DFT results

crystal; space group; system; functional; remark; isotropic ⁹¹Zr HFCC [MHz]
baddeleyite (ZrO2); -; pair made of Al incorporated on the Zr sublattice and the F interstitial, charge -1, spin 1/2, about C1 symmetry, nucleus: Zr with 8 O at 2.05 to 2.36 Å, 2.23 Å from the atom with the most spin; DD-PBE0 on HSE06 geometries; "this charge is never the stable one; the isotropic part is numerically unsure by about 3 MHz; the isotropic part lacks core polarization"; 12.9
ordered Hf0.5Zr0.5O2; Pc, no. 7; pair made of Ta incorporated on the Hf sublattice and an O monovacancy, polar orthorhombic phase, Hf and Zr in alternate (001) planes, charge -2, spin 1/2, on the O site with 1 Hf and 2 Zr at a mean 2.11 Å, about C1 symmetry, nucleus: Zr with 6 O at 2.16 to 2.46 Å and 1 Ta at 2.83 Å, 2.83 Å from the atom with the most spin; HSE06; "hardly checked against measurements for such a metal; the isotropic part is numerically unsure by about 3 MHz; the isotropic part lacks core polarization"; 20.6